Compound  Space group  Case  Theory  Remark  Energy of substitution [eV]
PtSTe  P-3m1  Bi_Te, 1 of 8 replaced  PET-MAD-S 1.6 (machine-learned potential)  doubtful: it includes the strain energy of another functional's geometry  0.06
MoSeTe  P-6m2  As_Te, 1 of 8 replaced  DFT (LDA)  doubtful: it includes the strain energy of another functional's geometry  0.60
cubic rubidium cadmium trifluoride  -  Ba_Rb, 1 of 8 replaced  DFT-PBE  doubtful  -1.27
ilmenite-type sodium bismuthate(V)  -  Li_Na, 1 of 6 replaced  LAK  doubtful: it includes the strain energy of another functional's geometry  0.02
BaZnOS (barium zinc oxysulfide)  Cmcm  La_Ba, 1 of 8 replaced  r2SCAN+D3(BJ)+SOC  doubtful: it includes the strain energy of another functional's geometry  0.77
ordered GaTe0.5Se0.25S0.25  P3m1  Sb_S, 1 of 4 replaced  PBE+D3(BJ)  -  1.49
ordered In0.5Ga0.5S0.25Se0.75  P3m1  Cd_Ga (site 2 of 2), 1 of 8 replaced  r2SCAN+rVV10  -  0.88
TaRuSb  F-43m  Ir substituting for Ru, 1 in 8  DFT-PBEsol  doubtful: it includes the strain energy of another functional's geometry  0.31
GeBi2Te4  R-3m  Sn_Bi, 1 of 8 replaced  rev-vdW-DF2  -  0.08
In2AlSb3  I-4m2  Pb_Al, 1 of 5 replaced  DFT-PBEsol  -  0.92
cubic cesium calcium chloride  -  Cd_Ca, 1 of 7 replaced  vdW-DF-cx  doubtful: it includes the strain energy of another functional's geometry  4.24
TaNb3N4  P-6m2  S substituting for N (next to 6 Nb), 1 in 16  PET-OMat-S (machine-learned potential)  -  2.46
ordered Cd0.25Zn0.75S0.75Se0.25  P3m1  Al_Zn (next to 4 S), +3% biaxial strain in the (0001) plane (indexed on the ordered cell), 1 in 12  DFT-PBE  -  0.68
AlB2-type tantalum diboride  -  Pb_Ta, 1 of 8 replaced  DFT-PBEsol  -  8.24
Ru8CuAl7  I4/mmm  In substituting for Al (site 2 of 3), 1 in 14  optB86b-vdW  doubtful: it includes the strain energy of another functional's geometry  2.03
TlGaTeSe  Ama2  P_Se (site 2 of 2), 1 of 8 replaced  AM05  doubtful: it includes the strain energy of another functional's geometry  1.90